r2SCAN on HSE06 geometries gives Hg replacing Ge in rutile GeO₂ [P4₂/mnm, No. 136] (charge +1, spin 1/2, about D2h symmetry, nucleus: Ge with 6 O at 1.83 to 1.91 Å, 3.5 Å from the atom with the most spin, mean of 4 alike) a germanium-73 quadrupole coupling constant (QCC) of 25.3 MHz and an atomic spin population (Voronoi partitioning) of 0.000 electrons.